DFT results

At the r²SCAN level, Sr substituting for La next to Sr substituting for La in rhombohedral perovskite lanthanum aluminate shows a binding energy Eb for (Sr_La-Sr_La)^{2-} from Sr_La^{-} + Sr_La^{-} (isolated defects minus complex) of -0.12 eV. At the PBE0 level, F on O's site next to F on O's site in ZrSiO4 in I41/amd (remark: the host may rearrange around F_O(-1)) shows a binding energy Eb for (F_O-F_O)^{2-} from F_O^{-} + F_O^{-} (isolated defects minus complex) of -0.47 eV. At the HSE level, Ta on Zr's site next to a vacancy of O in monoclinic ZrO2 in P21/c shows a binding energy Eb for (Ta_Zr-Vac_O)^{3-} from Ta_Zr^{0} + Vac_O^{-} + 2 e⁻ (isolated defects minus complex) of 0.82 eV.